DFT results

## tetragonal Au4Ti in I4/m, tetragonal, temperature: 1000
PET-OMat results
CTE anisotropy Δα (max − min over a, b and c) between 300 K and 1000 K, from MD using a universal MLIP: 8.3 ppm/°C

## orthorhombic NiGe2 in Cmce, orthorhombic, temperature: 1000
PET-MAD results
CTE anisotropy Δα (max − min over a, b and c) between 300 K and 1000 K, from MD using a universal MLIP: 3.3 ppm/°C